Calculated properties

Crystal & System & Theory & Remark & Energy of mixing from Na2ReI6 and Na2ReBr6 as such sheets [meV/atom] \\
\hline
Br5 I1 Na2 Re1 & sheet & MACE-MPA-0 (machine-learned potential) & doubtful: the cell and its end members may not have kept one structure & 0.823 \\